Ca4NSbTe (No. 63) | r²SCAN | lowest ω_opt(Γ) (< 0 if imaginary): 78.57 cm^-1 | average lattice thermal conductivity at room temperature: 3.878 W m-1 K-1 | average lattice thermal conductivity of the isotopically pure crystal at room temperature: 3.921 W m-1 K-1
Cs6OTe2 (No. 164) | HSE | computed lowest direct bandgap: 2.657 eV
ordered In2Se2.5S0.5 (No. 6) | DD-RSH-CAM | computed energy band gap: 1.87 eV
ordered SnSe0.5Te0.5 (No. 25) | GGA-PBEsol | lowest ω_opt(Γ) (< 0 if imaginary): -52.21 cm^-1
wurtsalt ZnZrN2, pressure: 2.5 GPa | GGA-PBEsol (remark: without LO-TO splitting) | top zone-centre optical mode: 692 cm^-1
full-Heusler Co2FeAl, +1.5% strain applied along the [111] axis | SevenNet-0 (machine-learned potential) (remark: without LO-TO splitting) | top zone-centre optical mode: 315 cm^-1
ThOsH6 (R-3m), +1% biaxial strain in the (10-10) plane | r²SCAN | lattice parameter c: 11.75 Å | density: 10.11 g/cm³ | nearest-neighbor distance averaged over all atoms: 1.787 Å | minimum first-shell distance around Os: 1.685 Å | longest Os bond length in the first coordination shell: 1.685 Å | (10-10) out-of-plane strain: -0.574 %
ScNiAl2 (P4/mmm) | GGA-PBEsol | density: 4.267 g/cm³ | nearest-neighbor distance averaged over all atoms: 2.746 Å | average nearest-neighbor distance around Sc (CN = 8): 2.779 Å | average nearest-neighbor distance around Ni (CN = 8): 2.779 Å
LaHg3Al (No. 107), (001)-plane biaxial strain: +0.5% | HSEsol | computed energy band gap: 0.00 eV
NaBeP (No. 129) | mBEEF | mean atomic volume: 15.3 Å^3/atom
NiSbO2 (No. 20), uniaxial [100] strain of +3%, laterally clamped | GGA-PBEsol | magnetic moment: 0.26 μ_B/atom
V3Ru (Immm) | optB88-vdW | mean atomic volume: 13.4 Å^3/atom
KCaCO3F (P-6m2) | evGW0@r2SCAN | computed energy band gap: 7.42 eV
Mg5ZnO6 (No. 123) | DD-r2SCANH | computed lowest direct bandgap: 7.101 eV
LaPdP (P63/mmc) | WC | formation energy per atom: -1.34 eV atom⁻¹
CaHgO2 (P63/mmc) | LDA (remark: without LO-TO splitting) | top zone-centre optical mode: 750 cm^-1